First-principles data

At the GGA-PBE level, Al4PAs2Sb (space group Pm) shows a formation enthalpy of -0.40 eV per atom.
At the DFT-LDA level, hexagonal ReWS₂Te₂ (space group P-6m2) (remark: doubtful: it includes the strain energy of another functional's geometry) shows a formation enthalpy of -0.22 eV per atom.
According to GGA-PBE, cubic ZrHfSrBaO₆ (space group F-43m) (constrained to the BaSrHfTiO₆ lattice) (remark: doubtful) has a hole conductivity effective mass (directional harmonic mean) of 1.205 m0.
According to GGA-PBEsol, tetragonal Zn₂CdO₃ (space group I-4m2) (remark: doubtful: the gap is so narrow that the bands may be crossed or inverted) has a calculated bandgap of 0.07 eV.
At the DFT-LDA level, a sheet of WV2S6 (on the lattice of WMo2S6) shows a work function of 6.12 eV.
According to GGA-PBE, orthorhombic CuPt₅Mn₆ (space group Pmmm) (biaxially strained by -2.4% in the (010) plane) (remark: doubtful) has an avg. in-plane stress (+ = tension) of -2.801 GPa.
According to PET-OMat-S (machine-learned potential), rhombohedral Pd₉LaMg₂ (space group R-3m) has a formation enthalpy of -0.51 eV per atom.
According to r²SCAN, B2 MnNi has a N(E) within ~0.2 eV of EF of 0.496 states/eV per atom, a mean Fermi speed of 4.558 10⁵ m/s, a spin polarization near EF of -36.86 %, a polycrystalline shear modulus in the Voigt-Reuss-Hill approximation of 59.38 GPa, a VRH-averaged elastic modulus E of 157.5 GPa and an elastic stiffness coefficient c11 of 185.6 GPa.
At the PET-MAD-S 1.6 (machine-learned potential) level, orthorhombic NiCoSi₂ (space group Pmn2₁) (biaxially strained by +1% in the (001) plane) shows an E(ε) − E(0) of 2.202 meV/atom and an avg. in-plane stress (+ = tension) of 2.983 GPa.
At the PW91 level, a 2D form of gallium monotelluride (GaTe) shows a calculated lowest direct band-gap energy E_dir of 2.005 eV.
According to GW (G₀W₀@PBE), anatase titanium(IV) oxide (space group I4₁/amd) (at 9 gigapascals) has a calculated bandgap of 3.52 eV. Experiment gives TiO2 (anatase, I41/amd) at ambient pressure a band gap of 3.3 eV.
According to GGA-PBE, BaSrHf2O6 (space group P4/mmm) (at 5 GPa) has an average volume per atom of 14.2 Å³ per atom.
At the r2SCAN+D3(BJ)-ATM level, VW2NbS8 (space group Pmm2) (+0.8% biaxial strain in the (010) plane) shows a N(E) within ~0.4 eV of EF of 0.171 states/eV per atom, a spin polarization near EF of -36.24 % and a maximum site-projected spin moment of 1.056 Bohr magnetons.
According to GGA-PBEsol, tetragonal NbGaPb₂O₆ (space group P4/mmm) has an elastic stiffness coefficient c13 of 116.2 GPa, an elastic stiffness coefficient c33 of 270.7 GPa and an elastic stiffness coefficient c44 of 88.19 GPa.
According to GGA-PBE, orthorhombic BP₂N (space group Pmm2) has an average volume per atom of 10.7 Å³ per atom.
At the GGA-PBE level, rutile tin(IV) oxide (+1.6% (001) biaxial strain, out-of-plane dimension fixed) shows a calculated lowest direct band-gap energy E_dir of 0.434 eV. Experiment gives unstrained SnO2 (rutile, P42/mnm) a band gap of 3.5 eV.
At the DFT-LDA level, CeCu3GaAl (space group P2/m) (+2.4% biaxial strain in the (010) plane, other dimensions held) shows an E(ε) − E(0) of 14.30 meV/atom and an avg. in-plane stress (+ = tension) of 5.841 GPa.
According to GGA-PBE, CoNiGeSi (space group P21) (+1% biaxial strain in the (001) plane) has an average volume per atom of 12.1 Å³ per atom.
At the r²SCAN level, tetragonal HfZrMg₂O₆ (space group P4/mmm) (remark: doubtful) shows a hole conductivity effective mass (directional harmonic mean) of 1.813 m0.
According to PET-MAD-S 1.6 (machine-learned potential), rhombohedral Ti₃HfN₄ (space group R-3m) has an average volume per atom of 10.1 Å³ per atom.
At the vdW-DF-cx level, monoclinic Zn₅MgO₆ (space group Cm) shows a hole conductivity effective mass (directional harmonic mean) of 0.620 m0.
At the PET-OMat-S+D3(BJ) (machine-learned potential) level, In5P4As (space group I-4) shows an average volume per atom of 26.1 Å³ per atom.
According to HSE, trigonal yttrium sesquioxide (Y₂O₃) (space group P-3m1) (constrained to the La₂O₃ lattice) has a calculated bandgap of 4.74 eV. In the lab, unstrained Y2O3 (Ia-3) shows a band gap of 5.6 eV (approximate value).
According to HSE06@PBE, monoclinic SnGe₂Si₂ (space group Cm) (biaxially strained by +1% in the (001) plane) has a calculated bandgap of 0.78 eV.